First-principles data

When the (011̄2) gamma-Ni₃₁Si₁₂ surface (spin polarisation off) is calculated with DFT (PBEsol), the surface energy is 2.36 J/m2. When the (311) surface of ZnSc2S4 in Fd-3m is calculated with r2SCAN meta-GGA, the surface energy is 0.76 J/m2. When the (11-22) surface of SnTe5 in P-3m1 is calculated with r²SCAN+rVV10, the surface energy is 0.36 J/m2. We ran r2SCAN meta-GGA on the (010) Ca₃PtN surface in Pnma and found that its surface energy is 0.82 J/m2. We ran r2SCAN meta-GGA on the (112̄3) Hf₂Os₃Al surface in R3̄m and found that its surface energy is 2.43 J/m2. We ran r2SCAN meta-GGA on the (112) AcGe₂ surface in I4₁/amd and found that its surface energy is 0.64 J/m2. We ran r2SCAN meta-GGA on the (021) NiFe₈Ga₇Te₈O₄₈ surface in C2 and found that its surface energy is 1.03 J/m2. We ran r²SCAN+rVV10 on the (0001) FeSb₂Se₄ surface in R3̄m and found that its surface energy is 0.15 J/m2. We ran r²SCAN+rVV10 on the (0001) Na₂Ga₄O₇ surface in P3̄1m and found that its surface energy is 1.19 J/m2. We ran r2SCAN meta-GGA on the (012) Zr₁₅WO₃₂ surface in P1 (remark: may be polar) and found that its surface energy is 1.28 J/m2. We ran DFT (PBEsol) on the (112) surface of Ti4AlGe7 in I-4m2 and found that its surface energy is 1.52 J/m2. When the (301) surface of LaAl12 in I4/mmm is calculated with r2SCAN meta-GGA, the surface energy is 1.00 J/m2.